Computed values

According to r2SCAN, a Si vacancy with added 4 H near the interface of Si3N4 on Si(001) (1.2 Å into the Si from interface 1) (remark: one site in one model; includes a wider rearrangement of the stack; the carrier is trapped on other atoms nearby; not checked against measurements) has a binding energy (positive if bound) relative to 4 separate atoms of interstitial H 8.5 Å into the Si (Fermi level at mid-gap of Si) of 7.29 eV and a binding energy (positive if bound) relative to 4 separate atoms of interstitial H 8.5 Å into the Si (Fermi level at the CBM of Si) of 7.31 eV. According to rev-vdW-DF2, the band of the O-H stretch of hydrogen-bonded OH bonded to Si (the higher in wavenumber of 2 such; one mode per cell) at the reacting site after the step O-H* + Mo(NMe2)4 → O-Mo(NMe2)3* + HNMe2 on low-cristobalite SiO₂(101) (single-silanol coverage: 4.9 nm⁻²) (simulation cell of 1.6 nm²) (remark: not checked against measurements; the product may have lower forms) has an infrared intensity I_⊥ (per cell, field perpendicular to the surface plane) of 13 km/mol. At the binary-encounter-Bethe (BEB) theory on G0W0 levels//ωB97X-D3(BJ) level, gaseous GaF3(py) (name: trifluoro(pyridine)gallium) (remark: not checked against measurements) shows an electron energy at the peak of the ionisation cross section of 94 eV. At the RPBE//r²SCAN+rVV10 level, the reaction Al-N-H* + SiH2I2 → Al-N-SiH2I* + HI (next cycle's ligand exchange; following N-H* + AlMe3 → N-AlMe2* + CH4 and then N-AlMe2* + NH3 → N-AlMe(NH2)* + CH4 and then N-AlMe(NH2)* + NH3 → N-Al(NH2)2* + CH4; the grafted Al is bonded to one N and two NH2 of the surface) on (0001) face of β-Si₃N₄ bearing 6.0 NH₂ and 6.0 NH per 100 Å² (simulation cell of area 1.50 nm²) (remark: r2SCAN+rVV10 missed its lab check on barriers; a barrierless path may exist; a higher saddle may lie on the way; the saddle covers only a later part of the step; the saddle covers only part of the step) shows a reverse barrier from the adsorbed products of 0.44 eV. At the PW6B95-D3(BJ)//ωB97X-D3(BJ) level, the gas-phase oxidative addition TaHCp2 + NH3 → TaH2(NH2)Cp2 (remark: the same calculation in ωB97M-V missed its lab check on activation energies; strong spin-orbit coupling is left out) shows an activation enthalpy at 298 K relative to the separated reactants on the singlet surface of 20.0 kJ/mol. At the r2SCAN level, (V_O + N) near the interface of β-Ga₂O₃(2̄01) with overlying amorphous SiO₂ (interface 1, 1.0 Å deep in β-Ga₂O₃) (remark: one site in one model; includes a wider rearrangement of the stack; not checked against measurements) shows a binding energy of N relative to a free N atom (positive if bound), charge state +2 before and after binding of 1.64 eV and a binding energy of N relative to a free N atom (positive if bound), charge state +1 before and after binding of 3.84 eV. At the ωB97X-V level, the pre-reactive complex for gas-phase ligand exchange between WH₃(O)Cl and BH₃ to form WH₄(O) and BH₂Cl (singlet state) shows a Hirshfeld group charge Q of the atoms originating from the first reactant of 0.07 e. At the PBEsol (partly with r²SCAN force constants) + T-matrix level, a Zn-on-Be substitution in α-BeO (in the q = -2 charge state) (remark: not checked against measurements; the defect's scattering is probably a little low; a charged defect's resonance can depend on the cell's size) shows a minimum resonant phonon-scattering frequency, sharp or broad, from the phase shifts δ(ω) of 3.5 THz. At the LAK on r²SCAN geometries level, a Ga atom (bonded to 5 O; 2.64 Å from the defect) at an O vacancy holding one H (charge -1; as H on metal; the missing O was bonded to 2 Ga and 1 Zn; nearest metals Ga at 1.2 Å, Ga at 1.7 Å, Zn at 2.7 Å, Ga at 3.5 Å and Zn at 3.6 Å) in amorphous oxide of Ga and Zn in the atomic ratio 1:1 (remark: such values missed their lab check; a learned potential made the glass; metals trap two of the electrons) shows a ⁷¹Ga C_Q of -22.8 MHz. At the HSE06 level, Lu on Hf's site in HfO2 (Pca21) (charge +1, spin 1, about C1 symmetry, nucleus: Hf with 7 O at 2.05 to 2.21 Å, 2.16 Å from the atom with the most spin) (remark: a lower, rearranged state exists; the electron may be partly the host's own) shows a N↑ − N↓ in the atom's Voronoi cell of -0.018 electrons, a s-orbital spin population in the atom's PAW sphere of -0.001 electrons, a l = 1 component of the spin population in the atom's PAW sphere of -0.001 electrons and a d-orbital spin population in the atom's PAW sphere of -0.018 electrons. At the RPBE on r²SCAN+rVV10 geometries level, single Ca atom on suspended single-layer 1T-PtS₂ with one V_S in the top face (remark: the same calculation in r2SCAN+rVV10 missed its lab check) shows an E_ads at the most favorable site, referenced to the isolated atom, positive for binding of 3.41 eV, a ΔE_TS for atom permeation, referenced to the gas-phase atom of -0.91 eV, an energy change from an adatom on the pristine sheet to the most stable site of -1.34 eV and an energy change from an adatom on the pristine sheet to the transition state for crossing the sheet of 1.16 eV. According to rev-vdW-DF2, HCOO adsorbed on Rh(111) already carrying 3.0 PF₃ adsorbates per square nanometre (A = 1.01 nm²) has a Bader charge on the adsorbate (net) of -0.51 e, a work function change upon adsorption, ΔΦ of -0.25 eV and a highest harmonic vibrational frequency of the adsorbate of 2952 cm-1. At the DD-r²SCAN level, a S-on-O substitution in ordered Hf₀.₅Zr₀.₅O₂ (Pc, No. 7) (O site, 2 Hf + 2 Zr neighbours at a mean 2.19 Å, net moment 1 μB at charge +5 and 0 μB at charge +4, metastable form at charge +5) (remark: it has rearranged away from the named sites; one charge is never the lowest (negative U); an unsure charge correction; a lower structure may be missing; the host also self-traps holes; such values missed their lab check) shows a vertical absorption energy for exciting a valence band electron to the defect at charge +5 of 1.63 eV. At the BEEF-vdW on rev-vdW-DF2 geometries level, an ordered monolayer of the thiol C8H18S (R-SH → RS* + ½ H2, R = octyl) on bare Ni(111) surface (coverage 5.5 molecules nm⁻², 2 per surface cell) (remark: not checked against measurements) shows a grafting energy per molecule from the vapour onto the ungrafted surface (favourable when negative) of -1.67 eV and a φ (uncoated substrate) of 5.28 eV. At the r²SCAN+rVV10 level, EtOH adsorbed on bare GaSb(110) (coverage 0.63 per nm², intact) (remark: this method missed its lab check) shows an E_ads (negative for stable adsorption) of -0.98 eV. According to ωB97M-V/SMD//B3LYP-D4, the aqueous cleavage of the Zr-N bond of ZrF3-NH2 (a cluster model of the oxidised surface of a nitride of Zr) by HF with H3O⁺ (3 further explicit waters, etchant at 1 mol/L, its parts already together, a path on which the metal first binds the new group) (remark: this method missed its lab check; the metal has fewer neighbors than in many solids, so may react far more easily than its film; the metal may hold too few waters; ωB97M-V's barriers on metals are below measured ones) has a gas-phase electronic energy term in the Gibbs free energy barrier ΔG‡ at 25 °C of 155.6 kJ/mol, a continuum solvation correction ΔΔG_solv to the free-energy barrier at 25 °C of -106.2 kJ/mol, a ZPE contribution to ΔG‡ at 25 °C of -0.2 kJ/mol, a ΔH_therm contribution to ΔG‡(25 °C) of -2.1 kJ/mol and an entropic barrier −TΔS‡ at 25 °C of 4.7 kJ/mol. At the r²SCAN+rVV10 level, SiMe4 adsorbed on bare TiN(111), ending in Ti (coverage 1.08 × 10¹⁴ cm⁻², molecular state) (remark: this method missed its lab check; the slab's magnetism is unchecked; the slab's magnetism is probably much exaggerated; at best metastable, as a reacted form is lower in r2SCAN+rVV10) shows an E_ads (negative for stable adsorption) of -0.72 eV. At the DD-PBE0 on HSE06 geometries level, the Sc–Ge complex (Sc_Zr–Ge_Zr) in monoclinic ZrO₂ (P2₁/c, No. 14) (charge 0, spin 1/2, about C1 symmetry, nucleus: Zr with 7 O at 2.04 to 2.33 Å, 2.17 Å from the atom with the most spin) (remark: a lower, rearranged state exists) shows a ⁹¹Zr nuclear quadrupole coupling constant (NQCC) of -36.8 MHz and a N↑ − N↓ in the atom's Voronoi cell of -0.017 electrons. At the rev-vdW-DF2 level, one niobium atom incorporated on the iridium sublattice of IrSi at 3.5 Å below the silicon-terminated (011) face (c > a > b cell setting) (remark: this method missed its lab check on pure metals) shows a substitution energy of Nb for Ir relative to bulk Nb and bulk Ir of 0.67 eV. At the HSE06 level, an interstitial Ni atom in α-Al₂O₃ (R3̄c, No. 167) (charge -1, spin 1/2, about C1 symmetry, nucleus: O with 4 Al at 1.79 to 2.15 Å, 2.72 Å from the atom with the most spin) (remark: this charge is never the stable one) shows a principal component of A(¹⁷O) with the smallest absolute value of -78.0 MHz, a ¹⁷O A-tensor eigenvalue of intermediate magnitude of -78.3 MHz, a principal component of A(¹⁷O) with the largest absolute value of -88.8 MHz and a core correction A_1c to the ¹⁷O Fermi-contact hyperfine coupling of 1.09 MHz. At the transition-state theory with Eckart tunneling on PW6B95-D3(BJ)//ωB97X-D3(BJ) level, the homogeneous gas-phase protolytic reaction between SiH(CH₃)₃ and H₂ producing SiH₂(CH₃)₂ and CH₄ (remark: the same calculation in ωB97M-V missed its lab check on rates) shows a log10(k_∞/cm³ molecule⁻¹ s⁻¹) at 100 °C of -51.8, a log10(k_∞/cm³ molecule⁻¹ s⁻¹) at 200 °C of -43.6, a log10(k_∞/cm³ molecule⁻¹ s⁻¹) at 300 °C of -38.2 and a log10(k_∞/cm³ molecule⁻¹ s⁻¹) at 400 °C of -34.3. At the RPBE on r²SCAN geometries level, one impact of a neutral 50 eV Ar atom on p(2×1)-O/Mo(110) with O at 0.5 ML in 3-fold hollow sites (polar angle 0°, aim offset 0.1 Å from the middle of the largest open gap between the top atoms, incoming line 1.57 Å from Mo (0.1 Å below top) and 1.60 Å from Mo (0.1 Å below top), 0 K substrate, at the moment the projectile feels the largest force) (remark: not checked against measurements; one trajectory, not a mean) shows an E_pot − E_pot(slab at rest, projectile at ∞) of 30.53 eV. At the DD-r²SCAN level, a B-on-Ge substitution in alpha-quartz GeO₂ (P3₁21, No. 152) (total magnetic moment 2 μB for q = +1 and 1 μB for q = 0, metastable configuration at q = 0) (remark: the same atoms are lower as another defect; the carrier changes its orbital on the way; a real capture probably passes through an excited state; from an extrapolated curve; such barriers missed their lab check, and real ones can be far lower) shows a classical barrier to hole trapping by the defect in charge state 0, from configuration-coordinate curves of 0.01 eV. At the rev-vdW-DF2 level, the reaction Si2H6* → SiH3SiH2* + H* on Ni/Si-terminated NiSi(111) precovered with 1.9 dmap per nm² (1.54 nm² cell, dmap: 1-dimethylamino-2-propoxide) (remark: this method missed its lab check on clean surfaces' barriers; an adsorbed state may be short-lived; the layer has a lower arrangement that the search missed; the surface itself rearranges) shows a barrier height from the adsorbed reactant to the transition state of 0.03 eV. At the r²SCAN ΔSCF on r²SCAN+rVV10 geometries level, an F atom (in F5Ta; bonded to Ta; F-Ta 1.87 Å; one of 3 alike) of reacted TaF5 (turned into ClF5Ta (with Cl from the slab, on Si)) on Si(100)-(2×1) with two Cl atoms per dimer, one at each end (surface coverage 0.85 nm⁻²) (remark: not checked against measurements; other products may be lower) shows a ΔBE F 1s vs. gaseous TaF₅ reference averaged over 5 F atoms bonded to Ta of -2.39 eV, a ΔBE_i(F 1s) vs. gas-phase TaF₅ (F bonded to Ta), mean over 5 such atoms of -0.73 eV and a CLS_FS of F 1s with respect to F bonded to Ta in gaseous TaF₅, a mean over 5 such atoms of -1.66 eV. According to harmonic transition-state theory on rev-vdW-DF2, the elementary step SiH₃CH₃* → CH₃* + SiH₃* over the Si termination of NbSi₂(101̄2) in the presence of preadsorbed iodine (5.2 atoms/nm²) (A = 1.53 nm²) (remark: this method missed its lab check on clean surfaces' barriers; the layer rearranges into a higher form than its reference, and a lower one may exist; an adsorbed state may be short-lived; the surface itself rearranges; a lower path, on which other bonds change too, may exist) has a log₁₀(k_−1/s⁻¹), reverse step, per site with θ = 1 for each reacting adsorbate, T = 300 °C of -9.2. According to LAK on r²SCAN geometries, an O atom (neighbours Ga at 1.98 Å (which has 4 O), Zn at 1.99 Å (4 O), Zn at 2.01 Å (4 O), Zn at 2.01 Å (4 O); 2.51 Å from the defect) at interstitial H (charge -1; as H on metal; nearest metals Zn at 1.7 Å, Ga at 1.8 Å, Zn at 2.2 Å, Zn at 3.0 Å and Zn at 3.1 Å) in amorphous oxide of Ga and Zn in the atomic ratio 1:5 (remark: such values missed their lab check; a learned potential made the glass; usually not the lowest form at this charge) has a C_Q(¹⁷O) of 3.23 MHz and an asymmetry parameter of the nuclear quadrupole interaction of 0.65. According to rev-vdW-DF2, the transfer of one chlorine atom from SiHCl₃* to the surface, leaving SiHCl₂*, on CoSi(100) (Co/Si-terminated, 3.4 preadsorbed CH₂CHCH₂/nm²) (A = 1.17 nm²) (remark: this method missed its lab check on clean surfaces' barriers; the barrier may be too high, as the path starts above the reactants' lowest state; the layer rearranges into a higher form than its reference, and a lower one may exist; the barrier may be too low, as DFT didn't follow the whole path) has an energy of the activated complex relative to the reactant in the gas phase of -0.14 eV and a ΔE_a,app (covered − clean), with gas-phase reference states of 0.93 eV. At the r2SCAN level, the 18 O atoms (those within 4 Å of the defect) at an O vacancy holding two H (charge 0; as two H on metals; the missing O was bonded to 1 In, 1 Ga and 1 Zn; nearest metals Ga at 1.7 Å, Zn at 2.0 Å, In at 2.6 Å, Zn at 3.0 Å and In at 3.6 Å) in low-density a-InGaZnO₄ (ρ = 5.24 g/cm³) (remark: not checked against measurements; a learned potential made the glass; includes a lasting rearrangement of the glass) shows an average initial-state O 1s BE shift vs. the same atoms in the defect-free cell of 0.17 eV. According to HSE06, an P-for-Si substitution at a Si dangling bond with three N back-bonds near the interface of Si₃N₄ on polar Al₀.₂₅Ga₀.₇₅N surfaces (amorphous Si₃N₄ on Al₀.₂₅Ga₀.₇₅N(0001̄) (N face), interface no. 2, 1.0 Å from the interface into the Si₃N₄) (remark: one site in one model; a metastable level; the defect moves or rebonds away from this site; this method missed its lab check) has a trap energy E_T − E_V for the +2/+1 transition, with respect to the Al₀.₂₅Ga₀.₇₅N valence band of 2.07 eV. At the r²SCAN+rVV10 level, tetragonal SrTiO₃(001) (TiO₂ termination), clean at the outset, carrying 0.8 adsorbed HF per nm² (cell area 1.21 nm²) (remark: from a provisional projection) shows a bond-averaged F-Ti ICOHP for added F atoms with Ti coordination number 1 of -6.08 eV and an ICOBI-derived mean bond order of F–Ti bonds formed by added F having 1 Ti in the first coordination shell of 0.88. According to RPBE//r²SCAN+rVV10, the reaction CH4(g) → CH3* + H* (dissociative adsorption; CH3 goes to the In rest atom and H to the In adatom) at an adatom and the nearest rest atom (bare In and bare In) on clean InN(0001)-(2×2) with In adatoms (surface supercell of 1.30 nm²) (remark: r2SCAN+rVV10 missed its lab check on barriers; its electronic state is in doubt; the path was followed in a higher electronic state; the surface has already gained unpaired spins) has an E_a from the adsorbed state of 1.87 eV and an overall kinetic barrier (largest cumulative energy climb between any state and a later one) of 2.04 eV.